First-principles data

crystal  theory  remark  segregation energy from the same defect in bulk TaN (negative if bound) [eV]
diffusion of the pair of substitutional O and a vacancy on N sites along the (10-13) twin boundary in WC-type TaN  DFT (PBEsol)  not checked against measurements  -3.96